Calculated properties

ωB97M-V//r²SCAN+rVV10 predicts that SiH2(NMe2)2 adsorbed on fluorinated monoclinic HfO2(-111), with 18.3 F per nm² (molecularly adsorbed at 0.76 per nm²) (remark: not checked against measurements; the surface is metastable, as it has a lower form; a bond of the surface opens) has an adsorption energy (negative if bound) of -1.47 eV.
rev-vdW-DF2//r²SCAN+rVV10 predicts that I2 adsorbed on hydroxylated α-cristobalite SiO2(101) with 4.9 single Si–OH groups per nm² (molecularly adsorbed at 0.61 per nm²) (remark: the same calculation in r2SCAN+rVV10 missed its lab check) has an adsorption energy (negative if bound) of -0.43 eV.
r²SCAN+rVV10 predicts that benzene adsorbed on Si(100)-(2×1), with one OH and one H on each dimer, and every OH on the same side of the row (molecularly adsorbed at 0.85 per nm²) (remark: not checked against measurements) has an adsorption energy (negative if bound) of -0.41 eV.
RPA@PBEsol//r²SCAN+rVV10 gives fluorinated α-Al2O3(0001) (15.3 bridging F/nm²) with adsorbed NH3 (molecularly adsorbed at 0.73 per nm²) (remark: not checked against measurements) an adsorption energy (negative if bound) of -0.11 eV.
r²SCAN+rVV10 gives atomic fluorine adsorbed on the clean (0001) facet of Ru (areal density of adsorbates: 0.99 nm⁻²) (remark: this method missed its lab check) an adsorption energy (negative if bound) of -4.20 eV and an adsorption energy (against half a free F2 molecule) of -3.34 eV.